{"compound": "gas-phase dissociative electron attachment e⁻ + SnCl2(OEt) → SnCl2⁻ + OEt", "method": "r2SCAN-D4//ωB97X-D3(BJ)", "remark": "not checked against measurements; a structure keeps a stray imaginary mode", "thermochemical threshold energy at 0 K [eV]": -0.32}
{"compound": "gaseous AsH2(CF3)", "system": "name: (trifluoromethyl)arsine", "method": "ωB97M-V//ωB97X-D3(BJ)", "As 4p share of the orbital emptied by vertical ionization [%]": 64, "As 4s share of the orbital emptied by vertical ionization [%]": 14, "F 2p share of the orbital emptied by vertical ionization [%]": 10, "H 1s share of the orbital emptied by vertical ionization [%]": 6, "root-mean-square radius of the orbital emptied by vertical ionization [Å]": 1.6}
{"compound": "prereaction complex for gas-phase formation of Hf(CH3O)I3 and HI from HfI4 and CH3OH by protonolysis", "system": "spin singlet", "method": "ωB97M-V//ωB97X-D3(BJ)", "remark": "not checked against measurements", "enthalpy at 298 K relative to the separated reactants [kJ/mol]": -78.6}
{"compound": "In-site-doped InAs (F-43m) with 5.6×10²⁰ Si atoms per cm³ (3.12% of that sublattice)", "system": "ordered neutral dopants, r2SCAN+rVV10 lattice parameters of the pristine host, spin-orbit coupling neglected", "method": "r²SCAN", "remark": "not checked against measurements; the Fermi level is uncertain; the sampled k-points may miss some valleys", "Fermi level above the conduction band edge [eV]": 1.315}
{"compound": "B31 NiSi", "system": "Va_Ni-mediated Pt_Ni diffusion, path: the lowest for long-range travel along one line", "method": "r²SCAN", "remark": "a rival form or path lies close; not checked against measurements", "migration volume (positive if pressure raises the barrier) [Å³]": 3.1, "slope of the migration barrier with tensile biaxial strain in the (001) plane [meV/%]": -9, "slope of the migration barrier with tensile strain under uniaxial stress along [100] [meV/%]": 18}
{"compound": "an isolated pair of neutral Ti and V atoms", "system": "lowest electronic state found, spin-unrestricted", "method": "scalar-relativistic CCSD(T)", "remark": "unlike r2SCAN's", "net number of unpaired spins (1.3 Å apart)": 3, "net number of unpaired spins (1.4 Å apart)": 3}
{"compound": "gas-phase fragmentation of the PbOCl⁻ anion to PbO⁻ and atomic chlorine", "method": "ωB97M-V//ωB97X-D3(BJ)", "remark": "not checked against measurements; unsure, as CCSD(T) disagrees", "dissociation energy at 0 K [eV]": 4.22}
{"compound": "gaseous Fe(PF3)3", "system": "name: tris(trifluorophosphine)iron", "method": "ωB97M-V without VV10//ωB97X-D3(BJ)", "remark": "not checked against measurements", "mean static electronic polarizability [Å³]": 15.3}
{"compound": "amorphous HfO2 on amorphous In3GaZn2O8", "system": "Zn atom (bonded to 4 O at 1.96 to 2.02 Å; 2.2 Å from the defect's centre; 1.5 Å into the amorphous In3GaZn2O8 from the interface) at an O vacancy (charge +2; 1.6 Å into the amorphous In3GaZn2O8 from the interface) in a stack", "method": "PBEsol ΔSCF on HSE06 geometries", "remark": "atoms' shifts narrowly missed their lab check; one small model of the interface; includes a wider rearrangement of the stack", "core-level Zn 2p binding-energy shift (relative to the mean line inside the amorphous In3GaZn2O8 without the defect) [eV]": 0.70, "initial-state part of the Zn 2p shift (relative to the mean line inside the amorphous In3GaZn2O8 without the defect) [eV]": 0.81, "final-state (screening) part of the Zn 2p shift (relative to the mean line inside the amorphous In3GaZn2O8 without the defect) [eV]": -0.11}
{"compound": "Ti2AlC", "space_group": "P63/mmc", "system": "O migration by the interstitial mechanism", "method": "r2SCAN+rVV10 on rescaled r2SCAN geometries", "remark": "not checked against measurements; reaching this path from the most stable site may cost more", "migration barrier for diffusion in three dimensions (without zero-point energy) [eV]": 4.58, "migration barrier for diffusion in three dimensions (with zero-point energy from r2SCAN) [eV]": 4.59}
{"compound": "gallium-doped Al0.67Sc0.33N, rocksalt phase, doping level 8.33% of cation sites", "system": "zero external stress, random alloy modelled by one Al28Sc16Ga4N48 SQS", "method": "r²SCAN", "remark": "the same calculation in HSE06 missed its lab check", "calculated band gap (counting any defect levels) [eV]": 1.84}
{"compound": "amorphous In-Zn oxide (In:Zn = 1:1)", "system": "O atom (bonded to 1 In and 2 Zn; 2.88 Å from the defect) at interstitial H (charge +1; as a hydroxyl; nearest metals Zn at 2.5 Å, Zn at 2.5 Å, In at 2.8 Å, In at 2.9 Å and In at 3.1 Å)", "method": "LAK on r2SCAN geometries", "remark": "such values missed their lab check; a learned potential made the glass", "quadrupole coupling C_Q of ¹⁷O [MHz]": 4.07}
{"compound": "amorphous InGaZnO4 of low density (4.75 g/cm³)", "system": "O atom (bonded to 2 In and 1 Zn; 2.41 Å from the defect) at an O vacancy holding two H (charge +2; as one H on metal and a hydroxyl; the missing O was bonded to 2 In and 1 Ga; nearest metals Ga at 1.7 Å, In at 2.0 Å, In at 2.3 Å, In at 3.6 Å and Zn at 4.6 Å)", "method": "LAK on r2SCAN geometries", "remark": "such values missed their lab check; a learned potential made the glass", "quadrupole coupling C_Q of ¹⁷O [MHz]": 6.36}
{"compound": "4H-SiC", "system": "O–O complex (O_i–O_C), 4H polytype, charge +2, Cs symmetry, atom: the defect's O nearest to C, with 1 C and 1 Si as neighbours", "method": "r²SCAN", "single-atom (Einstein) wavenumber (stiffest axis, with all other atoms held) [cm-1]": 1000, "single-atom (Einstein) wavenumber (middle axis, with all other atoms held) [cm-1]": 540, "single-atom (Einstein) wavenumber (softest axis, with all other atoms held) [cm-1]": 287}
{"compound": "ZnSe", "system": "H–N complex (H_i–N_Se), charge 0, C3v symmetry, local vibrational mode: the 2nd highest of 4, a bend or wag of H across its bond to N, 2-fold degenerate", "method": "RPBE at r2SCAN's lattice", "harmonic wavenumber (64-site cell, one k-point) [cm-1]": 811}
{"compound": "reaction Mo((CH3)3CN)(N(CH3)2)* → Mo(N(CH3)2)* + (CH3)3CN* on Si-terminated hexagonal MoSi2(10-11)", "method": "optB88-vdW//rev-vdW-DF2", "remark": "the same calculation in rev-vdW-DF2 missed its lab check; the saddle has no imaginary mode on a rigid slab", "activation barrier from the adsorbed reactant [eV]": 0.20}
{"compound": "alpha-quartz SiO2", "system": "Ge–Al complex (Ge_Si–Al_Si), charge 0, spin 1/2, about C1 symmetry, nucleus: Si with 4 O at 1.59 to 1.62 Å, 3.5 Å from the atom with the most spin", "method": "HSE06", "remark": "HSE06, which gave the structure, may spread the hole too far", "net spin on the atom (in its Voronoi cell) [electrons]": -0.001, "net p spin on the atom (in its PAW sphere) [electrons]": -0.001}
{"compound": "V_O containing one H in amorphous In_3Ga_2Zn_1O_x", "system": "site average", "method": "HISS", "remark": "a learned potential made the glass; not checked against measurements; in r2SCAN it would probably ionise first at some sites", "lowest single-hop barrier (charge +1, from H on metal to a hydroxyl) [eV]": 1.50, "lowest single-hop barrier (charge +1, H moves among the metals) [eV]": 1.66}
{"compound": "wurtzite GaN with Yb on 8.33% of the cation sites", "system": "stress-free, one quasi-random Ga44Yb4N48 cell", "method": "HSE06", "remark": "not checked against measurements", "static permittivity perpendicular to c (at fixed strain)": 9.58, "static permittivity along c (at fixed strain)": 10.97}
{"compound": "hydroxylated monoclinic HfO2(-111) with 2.3×10¹⁴ cm⁻² terminal and 2.3×10¹⁴ cm⁻² bridging OH groups", "system": "reaction O-H* + O-Hf(NMe2)3* → (O)2Hf(NMe2)2* + HNMe2 (later ligand exchange; following O-H* + Hf(NMe2)4 → O-Hf(NMe2)3* + HNMe2; the grafted Hf is bonded to two O of the surface), 1.31 nm² surface cell", "method": "transition-state theory on rev-vdW-DF2//r2SCAN+rVV10", "remark": "r2SCAN+rVV10 missed its lab check on barriers; the products lie above the transition state", "log10 of the rate constant of crossing the barrier in s⁻¹ (100 °C)": -1.8, "log10 of the rate constant of crossing the barrier in s⁻¹ (200 °C)": 1.4, "log10 of the rate constant of crossing the barrier in s⁻¹ (300 °C)": 3.5, "log10 of the rate constant of crossing the barrier in s⁻¹ (400 °C)": 5.0}
{"compound": "Ag single atom + V_S(top) in free-standing 1H-TaS2 monolayer", "method": "rev-vdW-DF2", "remark": "not checked against measurements; from below, a trap on the path costs more to leave", "barrier to pass through the sheet from where it lands (from above) [eV]": 3.85, "barrier to pass through the sheet from where it lands (from below) [eV]": 2.85}
{"compound": "gaseous Ge(OEt)2", "system": "name: diethoxogermanium", "method": "ωB97M-V//ωB97X-D3(BJ)", "Ge 4p share of the extra electron's orbital in the relaxed anion [%]": 89, "O 2p share of the extra electron's orbital in the relaxed anion [%]": 6, "root-mean-square radius of the extra electron's orbital in the relaxed anion [Å]": 2.1}
{"compound": "Al-doped m-Hf0.5Zr0.5O2 (P21/c), 6.25 cat% Al, with 1.56% compensating O vacancies", "system": "film constrained in plane to the (001) net of the polar phase, biaxially strained by +3%, own lowest-energy orientation, alloy modeled by one Hf15Zr15Al2O63 SQS", "method": "LDA", "remark": "not checked against measurements", "calculated band gap (counting any defect levels) [eV]": 3.70}
{"compound": "an N vacancy near the interface of SiO2 on Si3N4", "system": "0.7 Å into the amorphous Si3N4 from interface 1, at a site bonded to 3 Si", "method": "HISS", "remark": "one site in one model; the defect moves or rebonds away from this site; the same calculation in HSE06 missed its lab check", "effective correlation energy U (charge 0) [eV]": -0.78}